compound & space group & case & functional & remark & mean strain normal to the load axis [%] \\
\hline
MgCo7O8 & P3m1 & +0.75% uniaxial strain along [0001] & GGA-PBE & not the ground state & -0.249 \\
GaIn$_5$N$_6$ & P3m1, no. 156 & +2.4% uniaxial strain along [0001] & GGA-PBEsol & - & -0.630 \\
Cd$_2$ZnTe$_3$ & I$\bar{4}$m2, no. 119 & -2% uniaxial strain along [001] & GGA-PBEsol & - & 0.804 \\
KNaFeF4 & I4mm & -2% uniaxial strain along [001] & GGA-PBEsol & - & 0.598 \\
TiMoN$_2$ & P$\bar{6}$, no. 174 & -1% uniaxial strain along [11-20] & r²SCAN & - & 0.279 \\
BiSbTe$_3$ & P3m1, no. 156 & +3% uniaxial strain along [11-20] & r²SCAN+D3(BJ) & - & -1.045 \\
tetragonal GeO$_2$ & - & +0.75% uniaxial strain along [001] & GGA-PBEsol & - & -0.268 \\
chalcopyrite BeSiN2 & I-42d & +1.2% uniaxial strain along [001] & GGA-PBE & - & -0.349 \\